compound	symmetry	system	method	remark	result
TiRuO4	I41md	(110) surface, 6.9 Å film	DFT-PBEsol	-	electronic DOS in a window of about ±0.2 eV centered on the Fermi energy 0.777 states/eV per atom
CsCl-type LiHg	Pm-3m	-	DFT-PBEsol	-	electronic DOS in a window of about ±0.2 eV centered on the Fermi energy 0.295 states/eV per atom; mean Fermi velocity ⟨v$_{F}$⟩ 12.22 10⁵ m/s
As$_{2}$CaCo$_{2}$	I4/mmm	(101) surface, 11.0-Å-thick slab	DFT-r2SCAN	-	electronic DOS in a window of about ±0.2 eV centered on the Fermi energy 0.639 states/eV per atom; spin polarization near E$_{F}$ -3.69 %; maximum atom-resolved spin moment 0.964 Bohr magnetons
CuAl2-type CrSb$_{2}$	I4/mcm	(101) surface, 4.3-Å-thick slab	DFT-PBE	doubtful	electronic DOS in a window of about ±0.2 eV centered on the Fermi energy 0.634 states/eV per atom; spin polarization near E$_{F}$ 35.55 %
AgSrZn$_{2}$	P4/mmm	-	DFT-PBE	-	electronic DOS in a window of about ±0.2 eV centered on the Fermi energy 0.530 states/eV per atom; mean Fermi velocity ⟨v$_{F}$⟩ 5.150 10⁵ m/s
Ca$_{2}$N	R$\bar{3}$m	(10$\bar{1}$1) surface, 9.1-Å-thick slab	DFT (LDA)	-	electronic DOS in a window of about ±0.2 eV centered on the Fermi energy 0.380 states/eV per atom
ThCu2	-	(10-11) film, about 10 Å thick, with Zn for the outermost Cu	DFT-PBEsol	-	electronic DOS in a window of about ±0.2 eV centered on the Fermi energy 0.774 states/eV per atom
Bi$_{2}$In$_{2}$Ni$_{3}$	C2/m	(001) surface, 10.2-Å-thick slab	DFT-PBEsol	-	electronic DOS in a window of about ±0.2 eV centered on the Fermi energy 0.499 states/eV per atom